DFT results

Q: What does r²SCAN+rVV10 give for a neutral Si atom on As's site in clean GaAs(111)A-2×2 (1.66 nm² cell) (remark: a carrier lies partly on the slab's underside)?
A: The Bader charge of the Si atom (in the second atomic layer (a fourfold site)) is -0.32 e, the Bader charge of the Si atom (in the second atomic layer (a threefold site)) is -0.09 e, the Bader charge of the Si atom (in the fourth atomic layer) is -0.17 e and the Bader charge of the Si atom (in the sixth atomic layer) is -0.16 e.

Q: What does r2SCAN meta-GGA give for the vacancy-boron pair (V_Ga–B_Ga) in GaN (charge -1, C1 symmetry, local vibrational mode: the 3rd highest of 6 found about its light atoms, in a phonon gap) (remark: its lab check passed, but had no case like this)?
A: The isotope shift of the harmonic wavenumber (¹⁰B in place of ¹¹B at the defect's B) is 3.2 cm-1.

Q: What does GGA-PBEsol give for the band of the bend of OH bonded to Si (one mode per cell) at the reacting site after the step O-Si(SiCl3)Cl2* + H2O → O-Si(SiCl3)Cl(OH)* + HCl (earlier: Si2Cl6 binds at O-H and loses Cl as HCl; SiCl3 = trichlorosilyl) on a-InGaZnO4 with 6.9 surface OH sites per nm² (cell area 1.2 nm²) (remark: such values missed their lab check in r2SCAN+rVV10; one small patch, and a learned potential made the glass; another conformer than in r2SCAN+rVV10; the product may have lower forms)?
A: The harmonic wavenumber is 1181 cm-1.

Task: estimate the HSE06 on r²SCAN geometries result for SnO2 [P4_2/mnm, #136] (rutile-type, [100] uniaxial tension, all other stress components relaxed) (remark: past the first instability in r2SCAN; on a coarse k-mesh that may miss the band edges).
Answer: band gap (at r2SCAN's highest stress) 2.23 eV

Q: What does RPBE give for GB diffusion of Ta in the Σ5 (210)[001] symmetric tilt GB of fcc Rh (remark: the same calculation in r2SCAN missed its lab check)?
A: The segregation energy from its most stable site in bulk Rh (negative if bound) is -0.09 eV.

Task: estimate the rev-vdW-DF2 result for the reaction Si2H6* → 2 SiH3* on Ru(0001) precovered with 5.9 Cl per nm² (1.02 nm² cell) (remark: this method missed its lab check on clean surfaces' barriers; an adsorbate has partly split; it may split as it lands; the barrier may be too low, as DFT didn't follow the whole path).
Answer: activation barrier from the adsorbed reactant 0.42 eV

Q: What does r2SCAN meta-GGA give for Y-substituted Zn0.67Mg0.33O in the rocksalt structure (cation-site occupancy: 12.5% Y, 6.25% compensating vacancies) (fully relaxed Zn23Mg16Y6O48 supercell, one special quasi-random structure) (remark: the same calculation in r2SCAN+rVV10 missed its lab check)?
A: The energy relative to the wurtzite phase is -24.1 meV per formula unit.

Task: estimate the ωB97M-V/SMD//B3LYP-D4 with 12 explicit outer waters result for [Hf(C2H3NO2)(OH)4]2- in aqueous media (octahedral, singlet, ligand bound by 1 O on N and 1 carbonyl O; ligand, in any protonation state: acetohydroxamate).
Answer: total intrinsic atomic orbital charge on the outer waters -0.67 e